First-principles data

Cd2FeHgTe4 in Pmm2, +0.75% uniaxial strain along [010] | HSE06 | calculated electronic band gap: 1.46 eV
cytosine monohydrate (C$_4$H$_7$N$_3$O$_2$) | HSE06+D3 | unit-cell parameter a: 5.973 angstrom | lattice constant b: 8.342 angstrom | cell parameter along the c axis: 11.54 angstrom | crystal density: 1.496 g cm⁻³ | mean nearest-neighbour (NN) spacing: 1.147 angstrom | β (conventional cell): 94.05 °
Sr$_2$YRuO$_6$ in C2/m | WC | ΔE$_f$: -2.54 eV/atom
CsInS$_2$ in R-3m | MACE-MPA-0 (machine-learned potential) | Hill shear modulus: 19.74 GPa | Young's modulus (Voigt–Reuss–Hill average): 51.46 GPa | elastic tensor component C$_{11}$: 67.02 GPa | elastic tensor component C$_{12}$: 34.58 GPa | elastic tensor component C$_{13}$: 24.75 GPa | elastic tensor component C$_{33}$: 91.80 GPa